## Ge diffusion along the coincidence interface of Ru(0001) with Ti-terminated TiN(111), 16:13 coincidence cell, rotation angle 13.9°, TiN strained by 0.3% and 0.3%
DFT (PBEsol) results
remark: the same calculation in r2SCAN missed its lab check; an idealized interface
diffusion barrier of the Ge_RuV_Ru pair along [2-1-10]: 2.31 eV
diffusion barrier of the Ge_RuV_Ru pair along [01-10]: 2.31 eV